formula, symmetry, system, method, magnetic moment per atom [Bohr magnetons per atom]
MoRu2Co, P4/mmm, on the lattice of TaRu2Co, MS2, 0.12
W2RuNi, I4/mmm, using the W2RuPt cell parameters, r²SCAN, 0.00